## Al3Ru2 (I4/mmm), free-standing 0.44 nm thick (110) film, at 300 K, for charge transport in the [1-10] direction in a slab of 2 atomic planes
PBEsol + non-self-consistent spin-orbit coupling on rescaled r2SCAN geometries results
remark: not checked against measurements; functionals differ widely on its moments
G_ball/W: 4.15 G₀/nm
area-specific ballistic conductance G_bal/A: 0.739 ×10¹⁵ S/m²
per-area ballistic conductance ratio (G/A)/(G/A)_bulk: 1.45
CRTA conductivity divided by the bulk value at identical τ: 0.995

## TaAs (I41md), free-standing 1.17 nm thick (001) film, 8-atomic-layer asymmetric slab, ordered H adsorption on the Ta-terminated top side at 8.4 × 10¹⁴ atoms/cm², 300 K, conduction along the low-conductance in-plane <100> axis
RPBE on rescaled r2SCAN geometries results
remark: not checked against measurements
ballistic electrical conductance per unit width with a rigid -0.2 eV shift of the Fermi level: 4.44 G₀/nm
ballistic electrical conductance per unit width with a rigid -0.1 eV shift of the Fermi level: 4.08 G₀/nm
ballistic electrical conductance per unit width with a rigid +0.1 eV shift of the Fermi level: 3.60 G₀/nm
ballistic electrical conductance per unit width with a rigid +0.2 eV shift of the Fermi level: 2.39 G₀/nm

## NbAs (I41md), free-standing 0.69 nm thick (100) film, 4 atomic layers, with 2.4 N atoms/nm² adsorbed in an ordered layer on the top face, 300 K, current along [001]
PBEsol on rescaled r2SCAN geometries results
remark: not checked against measurements; functionals differ widely on its moments
G_ball/W: 0.853 G₀/nm
area-specific ballistic conductance G_bal/A: 0.0961 ×10¹⁵ S/m²
per-area ballistic conductance ratio (G/A)/(G/A)_bulk: 4.33
CRTA conductivity divided by the bulk value at identical τ: 1.18
majority-spin ballistic conductance fraction G_maj/(G_maj + G_min): 58 %
ballistic conductance ratio G/G_clean (same crystallographic direction): 0.381

## AlOs (Pm-3m), free-standing 1.05 nm thick (100) film, 7 atomic planes, both outermost planes Al, [010] transport at 300 K
PBEsol + non-self-consistent spin-orbit coupling on rescaled r2SCAN geometries results
remark: not checked against measurements
G_ball/W: 12.1 G₀/nm
area-specific ballistic conductance G_bal/A: 0.898 ×10¹⁵ S/m²
per-area ballistic conductance ratio (G/A)/(G/A)_bulk: 0.741
CRTA conductivity divided by the bulk value at identical τ: 0.578

## TiSi2 (Cmcm), free-standing 1.58 nm thick (010) film, [100] transport at 300 K, 11 atomic layers, two Si-terminated surfaces with an as-cut outer Si–Ti interlayer distance of 1.99 Å
DFT-r2SCAN results
remark: not checked against measurements
ballistic electrical conductance per unit width with a rigid -0.2 eV shift of the Fermi level: 12.8 G₀/nm
ballistic electrical conductance per unit width with a rigid -0.1 eV shift of the Fermi level: 11.6 G₀/nm
ballistic electrical conductance per unit width with a rigid +0.1 eV shift of the Fermi level: 9.79 G₀/nm
ballistic electrical conductance per unit width with a rigid +0.2 eV shift of the Fermi level: 9.64 G₀/nm

## Ta2N (P-3m1), free-standing 1.87 nm thick (01-11) film, [2-1-10] transport at 300 K, 24 atomic layers, two Ta-terminated surfaces with an as-cut outer Ta–N interlayer distance of 0.18 Å
RPBE on rescaled r2SCAN geometries results
remark: not checked against measurements
G_ball/W: 14.7 G₀/nm
area-specific ballistic conductance G_bal/A: 0.605 ×10¹⁵ S/m²
per-area ballistic conductance ratio (G/A)/(G/A)_bulk: 0.890
CRTA conductivity divided by the bulk value at identical τ: 0.593

## AlNb3 (Pm-3n), free-standing 1.76 nm thick (100) film, 13-atomic-layer slab, Al/Nb termination on both surfaces, T = 300 K, transport along the higher-conductivity in-plane <100> direction
RPBE on rescaled r2SCAN geometries results
remark: not checked against measurements; functionals differ widely on its moments
G_ball/W: 10.0 G₀/nm
area-specific ballistic conductance G_bal/A: 0.439 ×10¹⁵ S/m²
per-area ballistic conductance ratio (G/A)/(G/A)_bulk: 0.457
CRTA conductivity divided by the bulk value at identical τ: 0.283

## MoP (P-6m2), free-standing 0.65 nm thick (11-20) film, 4 atomic layers, with 5.6 Cl atoms/nm² adsorbed in an ordered layer on the top face, 300 K, current along [0001]
DFT-r2SCAN results
remark: not checked against measurements; magnetic here, unlike the bulk, perhaps spuriously; functionals differ widely on its moments; the adsorbed atoms are so close that they probably repel and overlap
G_ball/W: 3.90 G₀/nm
area-specific ballistic conductance G_bal/A: 0.466 ×10¹⁵ S/m²
per-area ballistic conductance ratio (G/A)/(G/A)_bulk: 0.635
CRTA conductivity divided by the bulk value at identical τ: 0.369
majority-spin ballistic conductance fraction G_maj/(G_maj + G_min): 46 %
ballistic conductance ratio G/G_clean (same crystallographic direction): 0.802